First-principles data

Formula	System	Theory	Energy relative to the unstrained cell [meV/atom]	Uniaxial stress, positive in tension [GPa]
cubic perovskite barium titanium oxide	-3.6% uniaxial strain along [111], other dimensions held	GGA-PBEsol	18.80	-13.87